chalcopyrite copper indium diselenide
functional: r2SCAN0
calculated width of the largest electronic gap close to EF: 1.574 eV
calculated HOMO-LUMO gap: 1.574 eV
experiment: band gap = 1.02 eV (chalcopyrite, 300 K)

orthorhombic AgCu₂PS₄ (Pmn2₁, no. 31), Te_{S} (site 2 of 3), site fraction 1/16
functional: PBEsol+D3(BJ)
calculated width of the largest electronic gap close to EF: 0.999 eV
calculated HOMO-LUMO gap: 0.999 eV

monoclinic iron(III) niobate (P2/c, no. 13), Hᵢ⁰, cell size N_atoms = 24
functional: HSE06 hybrid DFT
calculated width of the largest electronic gap close to EF: 1.807 eV
calculated HOMO-LUMO gap: 0.906 eV
total spin magnetic moment of the cell: 19 Bohr magnetons
max. atomic spin moment ms: 4.241 Bohr magnetons
experiment: undoped FeNbO4 (monoclinic, P2/c): optical gap = 2.04 eV (powder, diffuse reflectance)

monoclinic Fe₂P₂O₇ (ferrous pyrophosphate) (C2/m, no. 12), Vac_{O}⁰ (site 3 of 3), cell size N_atoms = 33
functional: mBEEF
remark: doubtful: the run may have ended in a false, metastable or unconverged electronic or spin state
calculated width of the largest electronic gap close to EF: 0.796 eV
calculated HOMO-LUMO gap: 0.223 eV

trigonal AgF₆KRu (P312, no. 149)
functional: WC
calculated width of the largest electronic gap close to EF: 1.901 eV
calculated HOMO-LUMO gap: 0.056 eV

MoZnInF6 (P312)
functional: OFR2
calculated width of the largest electronic gap close to EF: 1.836 eV
calculated HOMO-LUMO gap: 1.836 eV

cobaltite (cobalt sulfarsenide), Ge_{As}, site fraction 1/8
functional: r2SCAN meta-GGA
calculated width of the largest electronic gap close to EF: 0.907 eV
calculated HOMO-LUMO gap: 0.000 eV
experiment: undoped CoAsS (cobaltite, Pca21): band gap = 0.5 eV

Mg2Cd5HgTe8 (Cm), neutral Te vacancy (site 4 of 6), 32-atom cell
functional: HSE06 hybrid DFT
calculated width of the largest electronic gap close to EF: 1.355 eV
calculated HOMO-LUMO gap: 1.355 eV